[GLLB-SC] SnGeBi4Te8 [C2/m, No. 12]: calculated direct gap E_g,dir = 0.811 eV
[PW91] antifluorite dirubidium sulfide [Fm-3m, No. 225]: calculated direct gap E_g,dir = 2.404 eV
[DFT (LDA)] SnGeSb4Te8 [C2/m], sheet, 2 layers: calculated direct gap E_g,dir = 0.367 eV
[DFT-r2SCAN] cristobalite-type BAsO4 [I-4], (100) surface, 6.9 Å film: calculated direct gap E_g,dir = 4.069 eV
[DFT-PBEsol] ordered Sn0.25Si0.75 [P3m1, No. 156], (11-20) surface, 4.0 Å film, hydrogen-capped: calculated direct gap E_g,dir = 2.922 eV
[DFT-PBEsol] In4AlP3Sb2 [R3m], (010) surface, 8.6 Å film: calculated direct gap E_g,dir = 1.045 eV
[DFT-r2SCAN] brannerite-type thorium titanate: calculated direct gap E_g,dir = 3.697 eV
[PBE0@PBE] SbBr3 [R-3]: calculated direct gap E_g,dir = 4.087 eV
[r²SCAN+D3(BJ)] Ga2AlP3 (gallium aluminum phosphide) [Imm2, No. 44], (010) surface, 11.7 Å film: calculated direct gap E_g,dir = 2.034 eV
[PBE0@PBE] dicesium tin hexaiodide double perovskite, (111) surface, 13.9 Å film: calculated direct gap E_g,dir = 1.927 eV
[HSE06@PBE] SnPS3 [R-3]: calculated direct gap E_g,dir = 2.358 eV
[AM05] CaCdF4 (calcium cadmium fluoride) [P4/mmm, No. 123]: calculated direct gap E_g,dir = 4.211 eV